A defect pair of a substitutional O impurity at the N site and a substitutional Mg impurity at the Si site in beta-trisilicon tetranitride (charge +1, spin 1, on the N site with 3 Si at a mean 1.74 Å, about C1 symmetry, nucleus: N with 2 Si at 1.73 to 1.74 Å and 1 Mg at 2.01 Å, 3.09 Å from the atom with the most spin) was studied in r2SCAN on HSE06 geometries (remark: in a test radical the isotropic part was over 25% off the all-electron value), where its ¹⁴N isotropic hyperfine coupling constant equals 13.4 MHz and its ¹⁴N dipolar HFCC A_dip (A∥ = A_iso + 2A_dip) equals 11.9 MHz.
A N antisite on the Al site in aluminium nitride (charge -3, spin 1/2, about C1 symmetry, nucleus: N with 1 N at 1.34 Å and 2 Al at 1.81 Å, 1.34 Å from the atom with the most spin) was studied in PBEsol on HSE06 geometries, where its ¹⁴N isotropic hyperfine coupling constant equals 6.82 MHz, its ¹⁴N dipolar HFCC A_dip (A∥ = A_iso + 2A_dip) equals 19.1 MHz, its ¹⁴N nuclear quadrupole coupling constant equals -3.61 MHz and its spin density integrated over the atom's Voronoi cell equals 0.382 electrons.
A vacancy of B next to interstitial H in h-BN in P63/mmc (at the measured lattice, charge -1, spin 1/2, about C2v symmetry, nucleus: N with 3 B at 1.43 to 1.47 Å, 2.45 Å from the atom with the most spin, mean of 2 alike) was studied in r2SCAN on HSE06 geometries (remark: in a test radical the isotropic part was over 25% off the all-electron value), where its ¹⁴N isotropic hyperfine coupling constant equals 7.87 MHz and its ¹⁴N dipolar HFCC A_dip (A∥ = A_iso + 2A_dip) equals 1.45 MHz.
Within DD-PBE0 on HSE06 geometries, an O vacancy in orthorhombic disilicon dinitride oxide in Cmc21 (charge +1, spin 1/2, about Cs symmetry, nucleus: N with 3 Si at 1.70 to 1.75 Å, 1.7 Å from the atom with the most spin, mean of 2 alike) (remark: this charge is never the stable one) is found to have a ¹⁴N isotropic hyperfine coupling constant of 17.0 MHz, a ¹⁴N dipolar HFCC A_dip (A∥ = A_iso + 2A_dip) of 2.63 MHz, a ¹⁴N nuclear quadrupole coupling constant of -2.29 MHz and a spin density integrated over the atom's Voronoi cell of 0.051 electrons.
Within DD-PBE0 on HSE06 geometries, a H interstitial defect in gallium(III) nitride (charge 0, spin 1/2, about C3v symmetry, nucleus: N with 4 Ga at 1.94 to 1.98 Å and 1 H at 2.14 Å, 2.14 Å from the atom with the most spin, mean of 3 alike) (remark: this charge is never the stable one) is found to have a ¹⁴N isotropic hyperfine coupling constant of 17.9 MHz, a ¹⁴N dipolar HFCC A_dip (A∥ = A_iso + 2A_dip) of 3.30 MHz, a ¹⁴N nuclear quadrupole coupling constant of 0.18 MHz and a spin density integrated over the atom's Voronoi cell of 0.062 electrons.
Within HSE06, a defect pair of a substitutional O impurity at the C site and a substitutional N impurity at the C site in 4H-carborundum in P63mc (4H polytype, charge 0, spin 1/2, on the hexagonal site of C and the quasi-cubic site of C, about Cs symmetry, nucleus: N with 3 Si at 1.78 to 1.79 Å, part of the defect, 2.73 Å from the atom with the most spin) (remark: this charge is never the stable one) is found to have a ¹⁴N isotropic hyperfine coupling constant of 34.8 MHz, a ¹⁴N dipolar HFCC A_dip (A∥ = A_iso + 2A_dip) of 2.76 MHz, a ¹⁴N nuclear quadrupole coupling constant of -2.11 MHz, an asymmetry of the EFG tensor of 0.14, a spin density integrated over the atom's Voronoi cell of 0.078 electrons and a s-orbital spin population in the atom's PAW sphere of 0.011 electrons.
Within r2SCAN on HSE06 geometries, a substitutional N impurity at the O site in ferroelectric orthorhombic hafnium dioxide (charge 0, spin 1/2, on the O site with 3 Hf at a mean 2.10 Å, about C1 symmetry, nucleus: N with 3 Hf at 2.10 to 2.18 Å, part of the defect and with the most spin) (remark: the electron may be partly the host's own; in a test radical the isotropic part was over 25% off the all-electron value) is found to have a ¹⁴N isotropic hyperfine coupling constant of 43.1 MHz and a ¹⁴N dipolar HFCC A_dip (A∥ = A_iso + 2A_dip) of 37.0 MHz.
Cu on Zn's site next to N on O's site in wurtzite ZnO in P63mc (charge +2, spin 1, about Cs symmetry, nucleus: N with 1 O at 1.36 Å, 1 Cu at 1.87 Å and 1 Zn at 2.13 Å, part of the defect and with the most spin) was studied in HSE06, where its ¹⁴N isotropic hyperfine coupling constant equals 32.9 MHz, its ¹⁴N dipolar HFCC A_dip (A∥ = A_iso + 2A_dip) equals 16.2 MHz, its ¹⁴N nuclear quadrupole coupling constant equals 4.04 MHz, its asymmetry of the EFG tensor equals 0.87, its spin density integrated over the atom's Voronoi cell equals 0.997 electrons and its s-orbital spin population in the atom's PAW sphere equals 0.035 electrons.